Calculated properties

We ran rev-vdW-DF2 on O3 adsorbed on Ru(0001) precovered with 1.3 chd per nm² (1.59 nm² cell, chd: 1,3-cyclohexadiene) (remark: this method missed its lab check on clean surfaces; includes a transfer of charge that depends on the cell, and is probably overstated; an adsorbed state may be short-lived; only a state on top of the layer, and a chemisorbed one may have been missed; it may split as it lands; the search may have missed a lower arrangement of the layer) and found that its binding energy to the surface (negative if bound) is -0.90 eV.